[optB86b-vdW] a 5-layer stack of MoS2 in AbA BaB AbA BaB AbA stacking, sites lettered from the bottom, anions in capitals (remark: not checked against measurements): lattice constant a (taken from the isolated layer and kept fixed) = 3.161 Å, interlayer binding energy per unit area per interface = 25.34 meV Å⁻², electrostatic potential step Δφ across the slab (vacuum above minus below) = 0.0 mV, vertical 2D polarization (up is positive) = 0.000 pC/m
[r2SCAN+rVV10] parallel-aligned BN homobilayer undergoing in-plane interlayer translation from Ab Bc to Ab Ca registry, 1 GPa pressure applied perpendicular to the layers, first letter is the lowest site, anion sites in capitals (remark: not checked against measurements): lattice constant a (taken from the isolated layer and kept fixed) = 2.498 Å, change in the electrostatic potential step (top vacuum minus bottom vacuum) = -284.0 mV, reversible 2D polarisation P⊥ (half the absolute change in perpendicular dipole moment per unit area) = 1.257 pC/m, interlayer sliding barrier = 5.80 meV per unit cell, interlayer sliding barrier per unit area = 1.073 meV Å⁻², maximum interlayer shear stress = 370 MPa
[optB86b-vdW] stack of two identically oriented WS2 monolayers gliding from the AbA BcB to the AbA CaC arrangement, 8 GPa pressure applied perpendicular to the layers, first letter is the lowest site, anion sites in capitals (remark: not checked against measurements): lattice constant a (taken from the isolated layer and kept fixed) = 3.168 Å, change in the electrostatic potential step (top vacuum minus bottom vacuum) = 292.5 mV, reversible 2D polarisation P⊥ (half the absolute change in perpendicular dipole moment per unit area) = 1.295 pC/m, second-order 2D elastic constant C11 of a single sheet = 151.2 N/m, second-order 2D elastic constant C12 of a single sheet = 31.5 N/m
[r2SCAN+rVV10] antiparallel bilayer of SnS2 on GaSe sliding from AbbA BaC to AbbA CbA stacking, site letters run upward, cations lowercase and anions uppercase, layers constrained to equal in-plane lattice constants (remark: not checked against measurements): lattice parameter a = 3.704 Å, equibiaxial strain in the GaSe layer = -1.26 %, equibiaxial strain in the SnS2 layer = 1.33 %, change in the electrostatic potential step (top vacuum minus bottom vacuum) = 10.3 mV, reversible 2D polarisation P⊥ (half the absolute change in perpendicular dipole moment per unit area) = 0.045 pC/m, interlayer binding energy (in AbbA BaC stacking) = 15.28 meV/Å²
[DFT (r2SCAN)] monolayer In2S3 in the α-In2Se3 structure, +1% equibiaxial strain, relaxation seeded with a polar structure, top/bottom metal coordination 6/4 (remark: not checked against measurements): lattice parameter a = 3.928 Å, vertical distance between the topmost and bottommost atoms = 6.29 Å, height of the middle anion above the metals' mean = 0.384 Å, vertical 2D polarization (up is positive) = -14.16 pC/m, electrostatic potential difference (top vacuum minus bottom vacuum) = -1.599 V, mean in-plane 2D stress (positive if tensile) = 1.14 N/m
[DFT-LDA] 4-layer stack of WSi2N4 in AbBcBbA BcCaCcB AbBcBbA BcCaCcB stacking, sites labeled bottom to top, uppercase for anions and lowercase for cations (remark: not checked against measurements): lattice constant a (taken from the isolated layer and kept fixed) = 2.885 Å, electrostatic potential step Δφ across the slab (vacuum above minus below) = 139.7 mV, vertical 2D polarization (up is positive) = 1.237 pC/m
[DFT-LDA] a stack of α-In2Se3 (fourfold side up), α-In2Se3 (fourfold side down) and α-In2Se3 (fourfold side down) (bottom to top) in AcBbA BaAcB AbBcA stacking, sites lettered from the bottom, anions in capitals (remark: not checked against measurements): lattice constant a (taken from the isolated layer and kept fixed) = 3.982 Å
[r2SCAN+rVV10] a 3-layer stack of GaS in AbbA CaaC AccA stacking, sites lettered from the bottom, anions in capitals: lattice constant a (taken from the isolated layer and kept fixed) = 3.576 Å